First-principles data

At the DFT-r2SCAN level, the (010) surface of orthorhombic Mg2Ir2Al (space group Immm) (5.6 Å thin film) (remark: doubtful) shows a N(E) within ~0.2 eV of EF of 0.333 states/eV per atom.
According to DFT-HSE06, Cs2MgBr2Cl2 (space group I4/mmm) has a volume per atom of 34.3 Å³/atom.
At the PET-OMat-S (machine-learned potential) level, trigonal RhCu2Al3 (space group P-3m1) shows an incompressibility of 141 GPa.
According to MN15-L, In substituting for Sn in CdSnS2 (space group P4/mmm) (1 in 8) has a N(E) within ~0.4 eV of EF of 0.148 states/eV per atom.
At the r²SCAN+D3(BJ)-ATM level, a neutral vacancy on the P sublattice (site 5 of 5) in monoclinic Ga6AlP5As2 (space group Cm) (supercell size: 42 atoms) shows a net spin magnetic moment per cell of 1 μB and a largest local magnetic moment (spin contribution) of 0.155 μB.
According to HSE12s, the (100) surface of orthorhombic VNi3 (space group Pmmn) (8.1 Å thin film) has a calculated bandgap of 0.00 eV.
According to DFT-r2SCAN, the (100) surface of tetragonal Ir8Rh (space group I4/mmm) (8.1 Å thin film) has a N(E) within ~0.2 eV of EF of 1.127 states/eV per atom.
At the HISS level, the (11-20) surface of hexagonal PtAu3 (space group P-6m2) (7.0 Å thin film) (remark: doubtful) shows a N(E) within ~0.2 eV of EF of 0.303 states/eV per atom.
At the DFT (LDA) level, a neutral vacancy on the Ga sublattice (next to 4 As) in orthorhombic Ga8P3As3Sb2 (space group Amm2) (32-atom host supercell, chemical potentials taken from the elemental phases) (remark: doubtful: it includes the strain energy of another functional's geometry) shows a formation energy of 3.14 eV.
According to r²SCAN+D3(BJ), an Al substitutional in t-Se (3.7% Al substitution) has a c of 5.000 Å, a mean dopant–neighbour distance over the 2 closest atoms of 2.492 Å and a ΔV_atom/V_atom of -5.057 %.
At the DFT-PBEsol level, the (11-20) surface of rhombohedral HgAsP (space group R3m) (3.5 Å thin film) shows a work function of 4.43 eV.
At the DFT-PBEsol level, the (10-10) surface of CaZnSn (space group P63mc) (8.0 Å film) shows a N(E) within ~0.2 eV of EF of 0.642 states/eV per atom.
According to DFT (LDA), a W substitutional on Ni in CaF2-type NiSi2 (substituted fraction x = 1/16) (remark: doubtful) has a N(E) within ~0.4 eV of EF of 0.319 states/eV per atom.
At the HISS level, the (11-20) surface of rhombohedral Au2GeSb (space group R-3m) (5.9 Å thin film) (remark: doubtful: it includes the strain energy of another functional's geometry) shows a surface energy γ of 0.59 J/m².
At the DFT-PBEsol level, tetragonal Sc4Ge2Sb (space group I-42d) shows a N(E) within ~0.4 eV of EF of 0.736 states/eV per atom.
At the DFT-r2SCAN level, tetragonal HgZnSTe (space group P-4m2) shows an E_f of -0.42 eV atom⁻¹.